According to rVV10, LaHI₂ (R3m, rhombohedral) has a length of lattice vector a of 4.249 angstrom, a lattice parameter c of 23.34 angstrom, a density of 5.376 g/cm3 and a mean nearest-neighbour distance of 2.880 angstrom.